Relaxed structures from a DFT study of these cases:
- an O vacancy with added H near the interface of HfSiO4 on Si(001)
- an O vacancy near the interface of HfSiO4 on Si(001)

They can include metastable forms and reference structures, such as a clean host or a free molecule. Learned potentials proposed many of the starting structures, and made any amorphous part.

A periodic cell (H5Hf19O87Si123, charge +1), relaxed in r2SCAN:
234
Lattice="10.8885 0 0 0 10.8885 0 -1.2979 0.0441 32.6726" pbc="T T T"
O 9.255 1.456 0.135
O 1.22 3.962 0.062
O 3.602 6.836 0.058
Si 4.833 5.79 0.436
Si 5.636 10.267 0.448
Si 0.258 5.241 0.46
Si 8.107 2.522 0.627
Si 7.446 8.678 0.621
Si 10.357 0.373 0.687
Si 2.295 2.908 0.744
Si 2.561 7.943 0.721
Si 9.332 4.206 1.728
Si 6.489 1.264 1.768
Si 6.464 6.899 1.787
Si 3.85 9.553 1.849
Si 3.855 4.175 1.907
Si 9.201 9.598 1.885
Si 1.054 1.439 2.039
Si 1.114 6.75 2.06
Si 7.903 5.521 3.089
Si 2.482 0.028 3.228
Si 5.206 2.716 3.155
Si 10.574 8.204 3.224
Si 7.869 0.056 3.283
Si 10.593 2.875 3.286
Si 5.14 8.18 3.277
Si 2.519 5.458 3.388
Si 6.579 4.12 4.501
Si 3.82 1.416 4.581
Si 9.24 1.458 4.604
Si 9.207 6.85 4.571
Si 1.097 9.56 4.571
Si 6.512 9.563 4.624
Si 1.091 4.133 4.688
Si 3.838 6.86 4.697
Si 10.633 0.07 5.921
Si 5.236 5.466 5.945
Si 5.161 0.058 5.967
Si 2.46 2.746 5.987
Si 7.897 2.807 5.957
Si 10.594 5.526 5.97
Si 2.443 8.236 5.986
Si 7.88 8.204 5.971
Si 1.091 1.396 7.347
Si 6.537 1.431 7.305
Si 3.84 4.134 7.304
Si 9.254 4.151 7.345
Si 1.076 6.882 7.326
Si 9.27 9.593 7.285
Si 6.547 6.836 7.356
Si 3.803 9.595 7.353
Si 7.906 0.06 8.646
Si 2.47 5.514 8.644
Si 2.449 0.056 8.729
Si -0.268 2.781 8.699
Si 5.194 2.791 8.673
Si 7.909 5.498 8.734
Si 5.171 8.215 8.701
Si -0.27 8.251 8.675
Si 3.849 1.442 10.035
Si 9.232 1.412 10.045
Si 1.124 4.171 10.021
Si 6.568 9.588 10.034
Si 6.528 4.13 10.084
Si 3.799 6.852 10.065
Si 9.279 6.896 10.051
Si 1.074 9.579 10.081
Si -0.312 0.055 11.417
Si 5.223 0.085 11.383
Si 7.874 2.748 11.443
Si 2.515 2.836 11.369
Si -0.23 5.541 11.385
Si 5.173 5.508 11.443
Si 2.437 8.21 11.437
Si 7.916 8.235 11.423
Si 1.114 1.474 12.629
Si 9.27 4.174 12.686
Si 3.863 9.604 12.698
Si 3.838 4.146 12.843
Si 1.079 6.869 12.846
Si 6.56 6.868 12.784
Si 9.229 9.592 12.841
Si 6.522 1.391 12.87
Si 2.464 0.116 13.943
Si -0.208 2.837 13.972
Si 7.927 5.463 14.109
Si 5.211 8.287 14.106
Si 2.481 5.524 14.204
Si -0.314 8.227 14.216
Si 5.182 2.78 14.256
Si 7.861 10.904 14.273
Si 9.364 1.5 15.336
Si 1.186 9.684 15.349
Si 3.689 1.381 15.496
Si 1.016 4.189 15.486
Si 3.906 6.916 15.487
Si 6.632 4.109 15.588
Si 9.186 6.837 15.568
Si 6.489 9.507 15.717
Si -0.039 0.286 16.655
Si 5.637 5.913 16.703
Si 2.663 8.492 16.706
Si 2.029 2.512 16.769
Si 8.357 2.986 16.823
Si -0.439 5.367 16.93
Si 7.336 7.574 16.911
Si 4.792 10.715 16.868
O 9.345 4.187 17.357
O 0.979 1.395 17.5
O 3.684 9.591 17.607
H 10.093 10.387 17.652
O 1.679 7.802 17.793
O 5.33 0.757 18.123
O 8.153 2.005 18.093
H 5.224 5.553 18.084
O 2.451 3.088 18.326
H 2.845 3.959 18.476
O 7.603 7.568 18.541
Hf 0.448 6.935 19.032
O 3.158 0.704 19.606
Si 4.793 1.025 19.612
O 9.998 8.446 19.717
O -0.332 0.406 19.819
O 3.966 7.657 19.763
Hf 8.792 1.644 19.928
O 9.726 5.776 19.942
Hf 1.43 1.94 20.02
O 1.387 9.332 20.035
Hf 3.317 9.475 20.022
O -0.134 3.193 20.133
O 1.838 6.092 20.075
O 5.102 2.466 20.234
O 4.232 4.991 20.18
O 7.453 0.324 20.282
Hf 8.241 7.252 20.375
Si -0.145 9.755 20.398
O 8.287 3.531 20.477
Si 3.385 6.344 20.54
O 5.167 10.555 20.513
Si 9.668 4.306 20.709
O 2.656 3.111 21.009
Si 4.19 3.596 21.015
O 7.619 8.96 21.303
Si 6.61 10.31 21.454
O 7.032 6.173 21.634
O 1.372 0.93 21.874
O -0.456 9.773 21.98
O 9.312 1.533 22.077
O 3.493 6.696 22.094
O 3.133 9.754 22.083
O 9.93 4.689 22.27
O 9.275 7.315 22.343
O 4.832 3.89 22.5
O 5.687 9.156 22.555
Si 2.645 0.3 22.749
O 6.887 0.501 22.665
O 3.809 1.359 22.906
Si 8.011 1.593 23.109
Si 9.645 5.988 23.211
Hf 7.317 7.932 23.196
Hf -0.216 0.268 23.292
O 7.336 3.045 23.327
Hf 6.553 4.957 23.312
Hf 4.1 8.109 23.341
O 5.668 6.874 23.851
O 8.224 5.862 24.041
O 2.066 7.939 24.023
O 1.805 10.89 24.108
Hf 4.543 2.671 24.232
O 0.025 6.129 24.172
O 8.894 0.92 24.333
O 7.794 9.092 24.643
Si 1.321 6.766 24.882
O -0.273 9.919 24.921
O 5.641 1.269 25.004
O 5.621 4.332 25.145
O 3.958 9.188 25.147
O 2.433 5.615 25.181
O 2.978 3.069 25.346
Hf 1.737 9.375 25.745
Hf 8.84 10.258 25.801
Si 2.506 4.362 26.214
O 0.947 7.62 26.203
Si 5.892 1.06 26.57
Si 4.507 9.239 26.682
O 7.426 0.633 26.897
O 9.808 1.133 26.924
O 1.047 4.275 26.93
O 5.635 8.136 27.049
O 5.034 10.701 27.075
Hf 5.699 4.394 27.232
O 1.17 10.606 27.181
O 5.616 2.464 27.284
O 3.579 4.592 27.432
O 8.967 9.111 27.394
O 3.126 9.068 27.493
O 7.615 4.701 27.726
Si 0.189 0.759 27.801
O 1.118 1.998 28.37
O 5.169 6.126 28.638
Si 5.785 7.631 28.614
Hf 8.39 1.077 28.664
Hf 0.586 4.083 28.782
O 9.558 3.188 28.865
Si 8.463 8.859 28.904
O 3.523 0.828 29.034
Si 8.641 4.585 28.977
O 7.368 7.652 28.994
O -0.929 5.594 29.055
O -0.604 0.287 29.168
O 7.828 10.244 29.44
O 5.25 3.795 29.518
Si 2.298 1.681 29.555
O 1.615 5.704 29.637
O 4.891 8.559 29.564
Hf 3.666 5.033 29.709
Hf 3.343 9.777 29.687
O 7.159 2.057 29.768
O -1.095 8.495 29.821
O 2.399 3.293 29.872
O 1.611 8.772 29.92
O 7.718 4.535 30.317
Si 6.541 3.386 30.42
Hf 0.18 7.014 30.406
O 1.569 0.66 30.592
Hf 0.181 10.098 30.741
O 3.974 5.382 31.587
O 3.855 10.27 31.562
O -0.953 6.109 31.721
H 6.574 8.325 31.922
O 6.104 3.189 31.952
O -1.049 10.809 32.037
O 0.403 8.433 32.056
H 1.704 2.252 32.324

A periodic cell (H5Hf19O87Si123, charge +1), relaxed in r2SCAN:
234
Lattice="10.8885 0 0 0 10.8885 0 -1.2979 0.0441 32.6726" pbc="T T T"
O 9.25 1.455 0.132
O 1.214 3.962 0.058
O 3.596 6.834 0.053
Si 4.827 5.791 0.439
Si 5.634 10.268 0.45
Si 0.253 5.242 0.458
Si 8.103 2.521 0.626
Si 7.442 8.677 0.621
Si 10.354 0.373 0.683
Si 2.288 2.908 0.742
Si 2.558 7.942 0.722
Si 9.327 4.207 1.725
Si 6.484 1.265 1.767
Si 6.458 6.899 1.788
Si 3.846 9.554 1.849
Si 3.848 4.174 1.906
Si 9.197 9.597 1.881
Si 1.048 1.439 2.037
Si 1.109 6.749 2.059
Si 7.897 5.52 3.087
Si 2.475 0.028 3.226
Si 5.2 2.715 3.154
Si 10.568 8.203 3.222
Si 7.864 0.055 3.28
Si 10.586 2.875 3.283
Si 5.133 8.18 3.277
Si 2.513 5.457 3.387
Si 6.572 4.12 4.499
Si 3.813 1.416 4.579
Si 9.232 1.458 4.6
Si 9.2 6.85 4.568
Si 1.089 9.559 4.568
Si 6.506 9.564 4.621
Si 1.084 4.133 4.686
Si 3.831 6.86 4.696
Si 10.624 0.07 5.917
Si 5.228 5.466 5.944
Si 5.154 0.058 5.964
Si 2.451 2.745 5.985
Si 7.889 2.806 5.955
Si 10.586 5.525 5.968
Si 2.435 8.235 5.984
Si 7.872 8.205 5.967
Si 1.081 1.394 7.342
Si 6.528 1.432 7.303
Si 3.831 4.134 7.301
Si 9.246 4.151 7.341
Si 1.068 6.881 7.324
Si 3.795 9.594 7.349
Si 9.26 9.595 7.282
Si 6.54 6.837 7.352
Si 7.897 0.063 8.644
Si 2.46 5.513 8.643
Si 2.438 0.055 8.723
Si -0.276 2.78 8.695
Si 5.184 2.791 8.67
Si 7.901 5.498 8.728
Si 5.162 8.215 8.697
Si -0.28 8.251 8.669
Si 3.833 1.444 10.029
Si 9.222 1.416 10.045
Si 1.116 4.165 10.02
Si 9.275 6.893 10.046
Si 6.556 9.591 10.028
Si 6.518 4.133 10.078
Si 3.791 6.851 10.061
Si 1.062 9.578 10.073
Si -0.315 0.06 11.41
Si 5.205 0.089 11.374
Si 2.505 2.834 11.373
Si 7.864 2.76 11.441
Si -0.236 5.536 11.383
Si 5.159 5.502 11.441
Si 2.422 8.206 11.428
Si 7.906 8.232 11.41
Si 1.102 1.476 12.636
Si 9.265 4.178 12.694
Si 3.835 9.611 12.684
Si 1.084 6.849 12.843
Si 6.551 6.864 12.773
Si 9.221 9.589 12.818
Si 6.492 1.414 12.853
Si 3.827 4.146 12.852
Si 2.459 0.124 13.952
Si -0.207 2.85 13.984
Si 7.912 5.467 14.117
Si 5.178 8.276 14.071
Si 7.846 0.038 14.215
Si 2.472 5.506 14.232
Si -0.312 8.218 14.182
Si 5.16 2.783 14.278
Si 9.334 1.497 15.301
Si 1.173 9.659 15.32
Si 3.65 1.402 15.523
Si 1.032 4.152 15.529
Si 3.915 6.912 15.5
Si 6.627 4.115 15.61
Si 9.214 6.833 15.557
Si 6.447 9.553 15.628
Si -0.1 0.236 16.594
Si 5.668 5.94 16.742
Si 2.657 8.489 16.693
Si 8.357 2.973 16.822
Si 7.328 7.654 16.76
Si 2.011 2.491 16.897
Si -0.432 5.354 16.938
Si 4.764 10.725 16.855
O 0.896 1.318 17.417
O 9.331 4.187 17.356
O 3.673 9.587 17.59
H 10.006 10.321 17.57
O 1.679 7.786 17.778
O 5.34 0.723 18.126
O 8.171 1.983 18.088
H 5.322 5.653 18.157
O 2.408 2.998 18.389
O 7.575 7.988 18.499
H 7.729 8.941 18.623
Hf 0.485 6.919 19.036
O 3.177 0.662 19.641
Si 4.798 1.011 19.612
O 9.995 8.415 19.715
O -0.324 0.365 19.781
O 3.998 7.654 19.751
Hf 8.838 1.605 19.911
Hf 1.526 2.062 19.945
O 9.697 5.749 19.933
O 1.391 9.262 20.037
Hf 3.318 9.463 20.034
O -0.15 3.177 20.124
O 1.862 6.098 20.103
O 7.532 0.223 20.24
O 5.123 2.448 20.235
O 4.317 5.017 20.225
Si -0.13 9.74 20.381
O 8.276 3.49 20.478
Si 3.42 6.34 20.535
Hf 8.297 7.192 20.49
O 5.206 10.544 20.513
Si 9.655 4.264 20.705
Si 4.232 3.604 21.005
O 2.699 3.135 21.088
O 7.616 8.914 21.309
Si 6.638 10.3 21.446
O 7.06 6.145 21.634
O 1.385 0.913 21.878
O -0.455 9.748 21.965
O 9.345 1.523 22.059
O 3.517 6.716 22.09
O 3.153 9.736 22.087
O 9.926 4.674 22.263
O 9.295 7.288 22.323
O 4.888 3.863 22.508
O 6.915 0.53 22.619
O 5.712 9.17 22.584
Si 2.648 0.29 22.739
O 3.832 1.326 22.914
Si 8.052 1.597 23.095
Si 9.658 5.959 23.218
Hf 7.301 7.935 23.237
Hf -0.182 0.257 23.258
O 7.409 3.059 23.343
Hf 4.098 8.117 23.341
Hf 6.56 4.919 23.362
O 5.677 6.871 23.859
O 8.237 5.876 24.044
O 2.073 7.932 24.021
O 1.831 10.867 24.111
Hf 4.522 2.65 24.224
O 0.038 6.123 24.166
O 8.922 0.911 24.316
O 7.807 9.1 24.654
Si 1.334 6.76 24.884
O -0.251 9.911 24.912
O 5.666 1.286 24.995
O 5.632 4.32 25.152
O 2.441 5.605 25.18
O 3.96 9.178 25.155
O 2.972 3.06 25.354
Hf 1.743 9.375 25.743
Hf 8.875 10.271 25.799
Si 2.508 4.356 26.218
O 0.957 7.613 26.203
Si 5.91 1.062 26.56
Si 4.515 9.24 26.687
O 7.443 0.638 26.89
O -1.066 1.135 26.921
O 1.049 4.279 26.935
O 5.643 8.135 27.052
O 5.047 10.704 27.059
O 1.175 10.6 27.186
O 5.626 2.458 27.287
Hf 5.703 4.387 27.25
O 3.583 4.589 27.434
O 8.981 9.116 27.391
O 3.137 9.073 27.504
O 7.62 4.7 27.731
Si 0.2 0.76 27.804
O 1.13 1.998 28.369
O 5.172 6.128 28.644
Si 5.793 7.632 28.618
Hf 8.397 1.079 28.663
Hf 0.593 4.082 28.787
O 9.564 3.187 28.867
Si 8.472 8.86 28.899
O 3.533 0.827 29.035
Si 8.648 4.583 28.982
O 7.378 7.652 28.99
O -0.922 5.592 29.057
O -0.598 0.292 29.168
O 7.834 10.244 29.434
O 5.258 3.797 29.513
Si 2.308 1.68 29.556
O 1.621 5.704 29.64
O 4.902 8.562 29.569
Hf 3.668 5.035 29.715
Hf 3.348 9.775 29.689
O 7.165 2.057 29.767
O -1.088 8.497 29.818
O 2.407 3.292 29.875
O 1.615 8.77 29.925
O 7.724 4.532 30.321
Si 6.546 3.384 30.42
Hf 0.185 7.017 30.409
O 1.576 0.659 30.59
Hf 0.185 10.1 30.742
O 3.975 5.382 31.591
O 3.856 10.271 31.564
O -0.954 6.112 31.72
O 6.101 3.187 31.949
H 6.566 8.324 31.922
O -1.05 10.813 32.032
O 0.4 8.437 32.058
H 1.697 2.252 32.32

A periodic cell (H5Hf19O87Si123, net moment 1 μB), relaxed in HSE06:
234
Lattice="10.8885 0 0 0 10.8885 0 -1.2979 0.0441 32.6726" pbc="T T T"
O 1.195 3.945 0.108
O 3.587 6.82 0.094
O 9.247 1.431 0.168
Si 0.247 5.233 0.491
Si 4.819 5.778 0.465
Si 5.625 10.255 0.494
Si 8.107 2.505 0.648
Si 10.348 0.351 0.72
Si 7.424 8.662 0.671
Si 2.271 2.894 0.783
Si 2.55 7.93 0.751
Si 6.482 1.251 1.793
Si 9.321 4.189 1.757
Si 6.444 6.878 1.826
Si 3.839 4.158 1.934
Si 3.839 9.533 1.887
Si 9.185 9.58 1.92
Si 1.037 1.418 2.076
Si 1.099 6.738 2.088
Si 7.883 5.494 3.118
Si 5.188 2.693 3.179
Si 7.85 0.037 3.311
Si 10.572 2.853 3.316
Si 5.119 8.154 3.312
Si 10.553 8.181 3.255
Si 2.463 10.891 3.26
Si 2.501 5.438 3.413
Si 6.559 4.092 4.526
Si 3.803 1.39 4.605
Si 9.219 1.434 4.631
Si 9.187 6.822 4.596
Si 1.076 9.532 4.598
Si 6.494 9.539 4.649
Si 1.074 4.109 4.711
Si 3.816 6.833 4.727
Si 10.608 0.04 5.942
Si 5.138 0.027 5.989
Si 2.438 2.716 6.008
Si 7.871 2.775 5.982
Si 5.213 5.433 5.967
Si 10.572 5.494 5.991
Si 2.418 8.204 6.011
Si 7.857 8.174 5.992
Si 6.512 1.397 7.326
Si 3.818 4.099 7.323
Si 1.053 6.846 7.347
Si 9.246 9.56 7.304
Si 1.067 1.362 7.362
Si 9.232 4.118 7.361
Si 6.524 6.802 7.373
Si 3.779 9.562 7.372
Si 2.419 0.019 8.739
Si 7.878 0.021 8.661
Si -0.295 2.742 8.707
Si 5.166 2.752 8.688
Si 2.445 5.475 8.66
Si 7.883 5.459 8.743
Si -0.297 8.211 8.686
Si 5.144 8.177 8.712
Si 3.815 1.403 10.043
Si 1.097 4.124 10.026
Si 6.536 9.547 10.043
Si 9.204 1.375 10.053
Si 6.504 4.09 10.091
Si 3.775 6.813 10.076
Si 9.25 6.855 10.056
Si 1.049 9.533 10.085
Si 5.179 0.038 11.376
Si 7.84 2.703 11.443
Si 2.481 2.791 11.37
Si -0.261 5.49 11.371
Si 5.152 5.465 11.44
Si 2.411 8.169 11.436
Si 7.88 8.185 11.417
Si -0.341 10.895 11.402
Si 1.086 1.409 12.614
Si 9.243 4.128 12.675
Si 3.828 9.562 12.704
Si 3.817 4.1 12.83
Si 1.055 6.807 12.822
Si 6.531 6.825 12.786
Si 9.19 9.549 12.816
Si 6.471 1.346 12.853
Si 2.439 0.075 13.931
Si -0.251 2.76 13.915
Si 7.889 5.407 14.077
Si -0.33 8.182 14.15
Si 5.179 8.243 14.079
Si 5.136 2.724 14.238
Si 2.466 5.483 14.171
Si 7.796 10.843 14.224
Si 9.291 1.433 15.265
Si 1.147 9.621 15.3
Si 1.075 4.029 15.391
Si 3.637 1.349 15.493
Si 3.881 6.885 15.464
Si 9.11 6.862 15.497
Si 6.591 4.062 15.551
Si 6.444 9.455 15.69
Si -0.544 5.206 16.546
Si -0.123 0.206 16.55
Si 5.61 5.87 16.662
Si 2.641 8.469 16.665
Si 2.005 2.433 16.838
Si 8.299 2.914 16.75
Si 4.755 10.684 16.829
Si 7.285 7.541 16.873
O 9.315 4.138 17.221
O 0.885 1.287 17.349
O 3.64 9.572 17.586
H 10.013 10.32 17.57
H 0.242 5.73 17.776
O 1.674 7.751 17.764
H 5.191 5.503 18.037
O 5.31 0.718 18.094
O 8.152 2.022 18.088
O 2.37 2.99 18.325
O 7.599 7.567 18.5
Hf 0.555 7.141 19.208
O 3.181 0.704 19.638
Si 4.81 1.05 19.578
O 9.955 8.542 19.732
O -0.285 0.452 19.791
O 4.038 7.732 19.826
Hf 8.847 1.718 19.905
Hf 1.538 2.125 19.927
O 9.797 5.872 19.89
O 1.354 9.202 20.026
Hf 3.326 9.524 20.029
O -0.116 3.267 20.093
O 5.119 2.501 20.18
O 4.316 5.079 20.219
O 7.509 0.402 20.299
O 1.895 6.264 20.251
Hf 8.241 7.309 20.329
O 8.333 3.623 20.431
Si -0.138 9.832 20.396
O 5.212 10.6 20.506
Si 3.484 6.414 20.611
Si 9.716 4.392 20.656
Si 4.253 3.654 20.979
O 2.72 3.194 21.055
O 7.619 9.006 21.27
Si 6.653 10.383 21.444
O 7.068 6.24 21.638
O 1.408 0.985 21.879
O -0.422 9.843 21.977
O 9.357 1.607 22.07
O 3.154 9.799 22.07
O 9.984 4.772 22.216
O 3.628 6.741 22.163
O 9.312 7.376 22.305
O 4.921 3.907 22.473
O 5.737 9.236 22.583
Si 2.669 0.356 22.731
O 6.943 0.56 22.669
O 3.852 1.386 22.916
Si 8.064 1.657 23.104
Si 9.692 6.054 23.17
Hf 7.372 7.994 23.174
Hf -0.159 0.352 23.268
O 7.396 3.107 23.333
Hf 6.6 5.017 23.306
Hf 4.176 8.187 23.375
O 5.749 6.947 23.877
O 8.286 5.914 24.013
O 2.128 7.987 24.034
O 1.854 0.044 24.103
O 0.078 6.195 24.124
Hf 4.577 2.719 24.206
O 8.949 0.986 24.328
O 7.877 9.134 24.63
Si 1.355 6.821 24.872
O -0.223 10.001 24.915
O 5.668 1.333 25.013
O 5.659 4.384 25.142
O 2.442 5.663 25.21
O 3.979 9.245 25.186
O 3.018 3.132 25.33
Hf 1.754 9.436 25.73
Hf 8.886 10.315 25.789
Si 2.534 4.398 26.219
O 0.955 7.681 26.178
Si 5.922 1.112 26.571
Si 4.519 9.303 26.72
O 7.452 0.671 26.894
O 1.085 4.281 26.948
O -1.058 1.169 26.955
O 5.638 8.192 27.078
O 5.056 10.765 27.089
Hf 5.725 4.439 27.224
O 1.187 10.646 27.187
O 5.661 2.513 27.292
O 3.608 4.621 27.438
O 8.991 9.169 27.399
O 3.144 9.13 27.529
O 7.637 4.734 27.742
Si 0.207 0.78 27.828
O 1.131 2.015 28.407
O 5.185 6.158 28.648
Si 5.794 7.666 28.631
Hf 8.408 1.097 28.67
Hf 0.603 4.101 28.793
O 9.573 3.209 28.876
Si 8.484 8.89 28.9
Si 8.655 4.598 28.993
O 7.38 7.692 28.989
O 3.531 0.847 29.092
O -0.914 5.602 29.077
O -0.588 0.302 29.187
O 5.27 3.827 29.545
O 7.85 10.267 29.45
Si 2.302 1.697 29.596
O 4.901 8.577 29.595
Hf 3.685 5.047 29.73
O 1.622 5.717 29.656
Hf 3.35 9.793 29.728
O 7.177 2.079 29.77
O -1.084 8.505 29.827
O 2.409 3.311 29.893
O 1.615 8.795 29.952
O 7.735 4.544 30.331
Si 6.56 3.396 30.435
Hf 0.178 7.017 30.435
O 1.567 0.676 30.623
Hf 0.18 10.105 30.767
O 3.963 5.388 31.612
O 3.85 10.267 31.608
O -0.94 6.097 31.75
O 6.129 3.18 31.964
H 6.546 8.309 31.972
O 0.407 8.428 32.076
O -1.05 10.791 32.074
H 1.669 2.242 32.353
